Computed values

V7SiO20 (P-1)
functional: r2SCAN+U
modulus of rigidity: 17 GPa
Young's modulus E: 39 GPa

Ti7Ni3Pt6N3 (titanium nickel platinum nitride) (Pm-3m)
functional: GGA-PBEsol
modulus of rigidity: 107 GPa
Young's modulus E: 279 GPa